PBEsol gives tetragonal TaN (I41md) a CBM effective mass of 0.44 m₀.